Calculated properties

At the HSE06 level, an O vacancy with added NH near the interface of amorphous SiO2 on amorphous InGaZnO4 (1.6 Å into the amorphous SiO2 from interface 1) (remark: one site in one model; one charge is only metastable; the passivant doesn't stay bonded at the defect; this method missed its lab check) shows a transition level above valence band of amorphous InGaZnO4 (+1/0) of -0.26 eV.

According to HSE06, near-interfacial V_O in an amorphous Al₂O₃/InGaZnO₄ bilayer, both layers amorphous (at a depth of 0.4 Å in amorphous Al₂O₃ from interface 2) (remark: one site in one model; one charge is only metastable; the defect moves or rebonds away from this site; includes a wider rearrangement of the stack; an unsure charge correction; a lower structure may be missing; this method missed its lab check) has a transition level above valence band of amorphous InGaZnO4 (+2/0) of 3.73 eV.